First-principles data

RPBE gives the Pt$_2$Ga$_3$ (01$\bar{1}$1) surface (P$\bar{3}$m1) (remark: on (01−11), next to Ga, at a higher saddle than the lowest, with the bond at 1.36 Å) a DFT-RPBE transition state energy for dissociative chemisorption of O$_2$ of 0.07 eV. HSE06 gives BiMg$_2$O$_4$ (P222$_1$) a calculated band gap of 1.38 eV.